Computed values

Crystal	Symmetry	System	Method	Density of states within about 0.4 eV of the Fermi energy [states/eV per atom]
PdNiCuIn₂	P3m1, trigonal	-	hybrid DFT (HSE06)	0.357
ZrTiMoIr	F-43m	neutral H interstitial, 32-atom cell	HISS	0.502